With AM05, we obtain for the AlInLa(11-20) surface in P-6m2, hexagonal (4.8 Å thick) a theoretical band gap of 0.00 eV.
With HSE06, we obtain for Co<sub>6</sub>LiGe<sub>6</sub> in P6/mmm, hexagonal (remark: doubtful: it includes the strain energy of another functional's geometry) an E<sub>form</sub> of -0.01 eV per atom.